First-principles data

| crystal | symmetry | theory | result |
|---|---|---|---|
| K4Au2BiSb | #38 | r2SCAN+rVV10 | nearest neighbours (Au–Sb) 2.66 Å; nearest neighbours (Au–Bi) 2.74 Å; nearest neighbours (K–Au) 3.50 Å; nearest neighbours (K–Sb) 3.53 Å |
| ZrCu5 | #191 | r2SCAN | nearest neighbours (Cu–Cu) 2.41 Å; nearest neighbours (Zr–Cu) 2.78 Å |
| Ba6Au2HI3 | C2/m | r2SCAN+rVV10 | nearest neighbours (Ba–H) 3.10 Å; nearest neighbours (Ba–Au) 3.20 Å; nearest neighbours (Ba–I) 3.64 Å |
| Ba3Ge2As4 | #15 | r2SCAN+rVV10 | nearest neighbours (Ge–As) 2.36 Å; nearest neighbours (Ba–As) 3.21 Å |
| Ra2HfSe4 | #139 | r2SCAN+rVV10 | nearest neighbours (Hf–Se) 2.58 Å; nearest neighbours (Ra–Se) 3.29 Å |
| Ba4AlBi4 | P42/nmc | r2SCAN+rVV10 | nearest neighbours (Al–Bi) 2.79 Å; nearest neighbours (Ba–Al) 3.46 Å |
| RbInTe | #63 | r2SCAN+rVV10 | nearest neighbours (In–In) 2.93 Å; nearest neighbours (In–Te) 2.96 Å; nearest neighbours (Rb–Te) 3.61 Å |
| Au4BrCl3 | #35 | r2SCAN+rVV10 | nearest neighbours (Au–Cl) 2.33 Å; nearest neighbours (Au–Br) 2.46 Å |
| ScCu2In | #194 | r2SCAN | nearest neighbours (Cu–Cu) 2.50 Å; nearest neighbours (Cu–In) 2.65 Å; nearest neighbours (Sc–Cu) 2.76 Å |
| Fe2Pd3Pt | #65 | r2SCAN | nearest neighbours (Pd–Pd) 2.67 Å; nearest neighbours (Fe–Pd) 2.70 Å; nearest neighbours (Fe–Pt) 2.71 Å |
| TbIrGe | #62 | r2SCAN | nearest neighbours (Ir–Ge) 2.54 Å; nearest neighbours (Tb–Ge) 2.98 Å |
| Ce2BiN | #129 | r2SCAN+rVV10 | nearest neighbours (Ce–N) 2.24 Å; nearest neighbours (Ce–Bi) 3.34 Å |
| Rb2AgPa2Se6 | C2/m | r2SCAN+rVV10 | nearest neighbours (Pa–Se) 2.80 Å; nearest neighbours (Ag–Se) 2.96 Å; nearest neighbours (Rb–Se) 3.40 Å |
| Ba2Ir2Ge2B | #12 | r2SCAN | nearest neighbours (Ir–B) 1.94 Å; nearest neighbours (Ir–Ge) 2.46 Å; nearest neighbours (Ba–B) 3.07 Å |
| C12H15N3S | #2 | r2SCAN+rVV10 | nearest neighbours (H–N) 1.02 Å; nearest neighbours (C–H) 1.08 Å; nearest neighbours (C–N) 1.28 Å; nearest neighbours (C–S) 1.69 Å |
| Y3Au | Cmcm | r2SCAN | nearest neighbours (Y–Au) 2.97 Å |